Relaxed structures from a DFT study of the reaction MoI4* → MoI3* + I* on Si-terminated tetragonal MoSi2(112) precovered with 8.1 Cl per nm²

They can include metastable forms and reference structures, such as a clean host or a free molecule. Learned potentials proposed many of the starting structures, and made any amorphous part.

A slab (Cl10Mo24Si60), relaxed in rev-vdW-DF2 with the first 48 atoms held:
94
Lattice="12.8556 0 0 -3.222 9.6417 0 0 0 27.5" pbc="T T F"
Si 3.178 3.18 6
Si 9.606 3.18 6
Si -0.039 6.394 6
Si 6.389 6.394 6
Si 3.172 9.608 6
Si 9.6 9.608 6
Si 5.609 2.397 6.673
Si 12.036 2.397 6.673
Si 2.392 5.611 6.673
Si 8.82 5.611 6.673
Si -0.825 8.825 6.673
Si 5.603 8.825 6.673
Mo 1.581 1.583 7.321
Mo 8.009 1.583 7.321
Mo 4.793 4.797 7.321
Mo 11.22 4.797 7.321
Mo 1.576 8.011 7.321
Mo 8.004 8.011 7.321
Si 3.982 0.769 7.968
Si 10.41 0.769 7.968
Si 0.765 3.983 7.968
Si 7.193 3.983 7.968
Si 3.977 7.197 7.968
Si 10.404 7.197 7.968
Si 3.196 3.199 8.641
Si 9.624 3.199 8.641
Si -0.02 6.413 8.641
Si 6.407 6.413 8.641
Si 3.191 9.627 8.641
Si 9.619 9.627 8.641
Mo 5.597 2.385 9.289
Mo 12.024 2.385 9.289
Mo 2.38 5.599 9.289
Mo 8.808 5.599 9.289
Mo -0.836 8.813 9.289
Mo 5.591 8.813 9.289
Si 1.57 1.571 9.937
Si 7.997 1.571 9.937
Si 4.781 4.785 9.937
Si 11.209 4.785 9.937
Si 1.564 7.999 9.937
Si 7.992 7.999 9.937
Si 4 0.787 10.609
Si 10.428 0.787 10.609
Si 0.784 4.001 10.609
Si 7.212 4.001 10.609
Si 3.995 7.215 10.609
Si 10.423 7.215 10.609
Mo 3.196 3.198 11.221
Mo -0.006 6.404 11.232
Mo 6.397 6.398 11.249
Mo 9.603 3.185 11.284
Mo 3.185 9.603 11.269
Mo 9.602 9.63 11.259
Si -0.79 8.833 11.847
Si 5.595 2.407 11.896
Si 12.027 2.389 11.879
Si 2.405 5.583 11.882
Si 8.765 5.607 11.917
Si 5.535 8.862 11.891
Si -1.598 4.826 12.65
Si 4.824 4.835 12.567
Si 8.184 7.967 12.594
Si 1.613 1.622 12.659
Si 8.026 1.56 12.685
Si 1.58 7.995 12.723
Mo 3.97 0.793 13.104
Mo 0.786 4.01 13.131
Mo -2.343 7.243 13.09
Mo 10.479 0.817 13.201
Mo 4.024 7.143 13.23
Mo 7.197 3.995 13.296
Si 6.278 0.34 13.83
Si -0.017 6.351 13.812
Si -3.141 9.612 13.846
Si 9.733 3.175 13.905
Si 6.361 8.072 13.994
Si 2.851 2.917 14.393
Si -0.629 2.389 14.504
Si 5.256 2.65 14.51
Si 2.479 5.475 14.465
Si 9.305 5.563 14.46
Si -0.665 8.786 14.469
Si 5.998 5.825 14.568
Cl 3.558 8.533 15.366
Cl 8.238 2.922 15.513
Cl 6.671 9.566 15.576
Cl 2.253 2.352 16.33
Cl 2.175 5.753 16.513
Cl 9.308 5.888 16.515
Cl -0.59 8.563 16.539
Cl 5.462 2.261 16.571
Cl 11.814 2.501 16.554
Cl 5.707 5.811 16.632
